Simulation summary

MoWS<sub>3</sub>Se [P3m1] (-2% (0001) biaxial strain) was studied in MACE-MPA-0+D3(BJ) (machine-learned potential), where its strain energy per atom equals 14.41 meV atom⁻¹ and its average in-plane normal stress (+ tensile, − compressive) equals -6.540 GPa.

GeSi<sub>3</sub>C<sub>4</sub> [P3m1] (-0.5% (0001) biaxial strain) was studied in r²SCAN, where its strain energy per atom equals 1.051 meV atom⁻¹ and its average in-plane normal stress (+ tensile, − compressive) equals -3.046 GPa.

LuAP [P6<sub>3</sub>/mmc] (-1.5% (10-10) biaxial strain, out-of-plane dimension fixed) was studied in GGA-PBEsol, where its strain energy per atom equals 7.821 meV atom⁻¹ and its average in-plane normal stress (+ tensile, − compressive) equals -7.116 GPa.

Within MACE-MPA-0 (machine-learned potential), Ni<sub>2</sub>Pd<sub>2</sub>SiGe<sub>3</sub> [Pm] (+1.5% uniaxial deformation along [100]) is found to have a strain energy per atom of 0.943 meV atom⁻¹ and a uniaxial stress (+ tensile, − compressive) of 1.365 GPa.

Within SevenNet-0 (machine-learned potential), TiW<sub>2</sub>HfSi<sub>4</sub> [Pm] (-1% (001) biaxial strain) is found to have a strain energy per atom of 1.095 meV atom⁻¹ and an average in-plane normal stress (+ tensile, − compressive) of -1.213 GPa.

Within PET-MAD-S 1.6 (machine-learned potential), double perovskite BYNO (+1.5% (001) biaxial strain, out-of-plane dimension fixed) is found to have a strain energy per atom of 6.968 meV atom⁻¹ and an average in-plane normal stress (+ tensile, − compressive) of 4.738 GPa.

Within PET-MAD-S 1.6 (machine-learned potential), Cs<sub>4</sub>SeS<sub>4</sub> [P-43m] (+4.5% (111) biaxial strain) is found to have a strain energy per atom of 10.19 meV atom⁻¹ and an average in-plane normal stress (+ tensile, − compressive) of 0.921 GPa.

Within MACE-MPA-0+D3(BJ) (machine-learned potential), ZrGeO4 [I-4m2] (+4.5% biaxial strain in the (110) plane, other dimensions held) is found to have a strain energy per atom of 53.93 meV atom⁻¹ and an average in-plane normal stress (+ tensile, − compressive) of 13.75 GPa.

Within GGA-PBEsol, cobalt monoboride [Pnma] (+2% uniaxial deformation along [100]) is found to have a strain energy per atom of 2.809 meV atom⁻¹ and a uniaxial stress (+ tensile, − compressive) of 5.435 GPa.

ZrTiSi2 [Pmn21] (-1% biaxial strain in the (001) plane) was studied in PET-OMat-S (machine-learned potential), where its strain energy per atom equals 3.036 meV atom⁻¹ and its average in-plane normal stress (+ tensile, − compressive) equals -3.031 GPa.

wurtzite aluminum antimonide [P6<sub>3</sub>mc] (under +1.5% shear between [1-100] and [0001]) was studied in GGA-PBEsol, where its strain energy per atom equals 0.460 meV atom⁻¹ and its τ<sub>shear</sub> equals 0.336 GPa.

HfGe<sub>2</sub>Si<sub>3</sub>N<sub>8</sub> [Cm] (+1.6% uniaxial deformation along [001]) was studied in PET-OMat-S (machine-learned potential), where its strain energy per atom equals 2.934 meV atom⁻¹ and its uniaxial stress (+ tensile, − compressive) equals 5.717 GPa.

Sn<sub>3</sub>Si<sub>7</sub> [R3m] (-3% (0001) biaxial strain) was studied in PET-OMAD-S (machine-learned potential), where its strain energy per atom equals 19.30 meV atom⁻¹ and its average in-plane normal stress (+ tensile, − compressive) equals -4.423 GPa.

Within r²SCAN, NbHf<sub>3</sub>O<sub>8</sub> [Pm-3m] (-3% (001) biaxial strain) is found to have a strain energy per atom of 40.44 meV atom⁻¹ and an average in-plane normal stress (+ tensile, − compressive) of -21.12 GPa.

Within MACE-MPA-0 (machine-learned potential), corundum-type Mg4Ta2O9 [P-3c1] (+2.4% biaxial strain in the (11-20) plane, other dimensions held) is found to have a strain energy per atom of 13.14 meV atom⁻¹ and an average in-plane normal stress (+ tensile, − compressive) of 7.465 GPa.

CdZn<sub>2</sub>O<sub>3</sub> [Cmc2<sub>1</sub>] (+2% (001) biaxial strain) was studied in PET-OMat-S+D3(BJ) (machine-learned potential), where its strain energy per atom equals 5.201 meV atom⁻¹ and its average in-plane normal stress (+ tensile, − compressive) equals 3.054 GPa.